Simulation summary

trigonal Li2MgNi3H9 (P-3m1), biaxially strained by -3% in the (0001) plane
functional: DFT (r2SCAN)
strain along the (0001) plane normal: 2.682 %

rhombohedral CsTcF6 (R-3m), biaxially strained by -1.5% in the (0001) plane
functional: DFT (r2SCAN)
strain along the (0001) plane normal: 1.542 %